First-principles data

Compound & Theory & Magnitude of the Mn spin magnetic moment with spin-orbit coupling [μB] & net μ_spin (SOC) [μB per formula unit] \\
\hline
L12 Mn3Ir & r2SCAN & 3.67 & 3.71 \\